Simulation summary

With hybrid DFT (HSE06), we obtain for a regular Ge-Ge bond with added NH near the interface of GeO2 on Ge(001) (1.1 Å into the Ge from interface 1) (remark: one site in one model; this method missed its lab check) an isotropic 73Ge hyperfine parameter at the most spin-polarized atom in charge state -1 of -17.6 MHz. With hybrid DFT (HSE06), we obtain for interstitial H near the interface of HfO2/SiO2 on Si0.75Ge0.25(001) strained to Si (0.1 Å into the Si0.75Ge0.25 from interface 1, the upper (001) face of Si0.75Ge0.25 against SiO2, bonded to 1 Ge + 1 Si at charge +1, bonded to 1 Si at charge -1) (remark: one site in one model; this method missed its lab check) an isotropic 73Ge hyperfine parameter at the most spin-polarized atom in charge state 0 of -112.6 MHz. Calculations on a Ge vacancy near the SiO2 interface with fully relaxed (001)-oriented Si0.25Ge0.75 (2.1 Å into the Si0.25Ge0.75 from interface 2, at a site bonded to 2 Ge + 2 Si) with hybrid DFT (HSE06) (remark: one site in one model; the carrier is trapped on other atoms nearby; this method missed its lab check) yield an isotropic 73Ge hyperfine parameter at the most spin-polarized atom in charge state -1 of -127.8 MHz.